Formula; Case; Theory; Remark; Shortest nonbonded distance from adsorbate H to surface Zn [Å]; Largest change in H-H bond length on adsorption [Å]
H₂ on hydroxyl-covered wurtzite ZnO(0001), bridging OH density 5.6 nm⁻²; coverage 0.92 per nm², intact; r2SCAN+rVV10; the slab has an unscreened polarization field; 2.86; 0.007